Simulation summary

Q: What does DFT (PBE) give for CuRh (space group Pm-3m)?
A: The net magnetic moment is 0.47 μB/atom.

Q: What does DFT (PBE) give for La4NiO8Pd (space group C2/m) (3 GPa) (remark: not the ground state)?
A: The net magnetic moment is 0.09 μB/atom.

Q: What does DFT (PBEsol) give for MgCu3O4 (space group Amm2)?
A: The net magnetic moment is 0.13 μB/atom.

Task: estimate the LAK result for Co2KMg9 (space group P6/mmm).
Answer: net magnetic moment 0.23 μB/atom

Task: estimate the DFT (PBEsol) result for La2NiMnS6 (space group Fm-3m) (at 7.5 GPa).
Answer: net magnetic moment 0.34 μB/atom

Task: estimate the DFT-LDA result for Fe3O6Ti (space group R3) (-1% biaxial strain parallel to (0001)).
Answer: net magnetic moment 0.40 μB/atom

Q: What does HSEsol give for Cs2F6FeLi (space group P-3m1) (in the Rb2LiFeF6 lattice)?
A: The net magnetic moment is 0.50 μB/atom.

Q: What does DFT (PBEsol) give for Ag2Co5Cu (space group P3m1) (-2.25% biaxial strain parallel to (0001))?
A: The net magnetic moment is 0.99 μB/atom.

Task: estimate the DFT (PBE) result for AuNi (space group C2/m).
Answer: net magnetic moment 0.24 μB/atom

Task: estimate the DFT (PBEsol) result for CuNi (space group C2/m).
Answer: net magnetic moment 0.06 μB/atom

Q: What does PW91 give for CuFe5Se6 (space group R-3)?
A: The net magnetic moment is 0.84 μB/atom.

Task: estimate the DFT (PBE) result for MgMnOS (space group Cm) (+1.2% uniaxial deformation along [100]).
Answer: net magnetic moment 0.00 μB/atom